Simulation summary

Compound & Case & Functional & Remark & Product-state length of the newly formed H–O bond [Å] & Product-state length of the newly formed O–Si bond [Å] \\
\hline
amorphous SiO2 with 4.1 OH per nm² & reaction AcOH → OAc* + H* (by O-H scission, opening one of the surface's Si-O bonds; AcOH = acetic acid), 1.45 nm² cell & r2SCAN+rVV10 & one patch of a glass that a learned potential made; the slab has a lower form & 0.97 & 1.65 \\